Computed values

Q: What does r2SCAN give for the TbPt3H(11-20) surface (space group R3m, rhombohedral) (remark: on (11−20), next to Pt and Tb)?
A: The r2SCAN final-state (FS) energy of CH4 split into neighbouring adsorbates is -0.03 eV.

Q: What does HSE06 give for HfSnO4 (space group P2/c, monoclinic)?
A: The ΔE_f is -2.63 eV atom⁻¹.

Q: What does r2SCAN give for Be5CN2 (space group P63mc, hexagonal)?
A: The volume is 6.9 Å3/atom.

Task: estimate the r2SCAN result for NaOH·H2O (space group Pbca, orthorhombic).
Answer: bulk modulus B_0 21 GPa

Q: What does r²SCAN+rVV10 give for the (31-3) surface of CuMg2InSe4 (space group Cm)?
A: The γ_surf is 0.59 J/m².

Q: What does r2SCAN give for CuScTi2S6 (space group Cm, monoclinic)?
A: The bulk modulus B_0 is 53 GPa.

Task: estimate the r²SCAN+rVV10 result for Cd2SF2 (space group P42/nmc).
Answer: magnetic moment 0.00 μB/atom

Task: estimate the HSE06+D3 result for C12As4N12IF31 (space group P1, triclinic).
Answer: volume 14.3 Å3/atom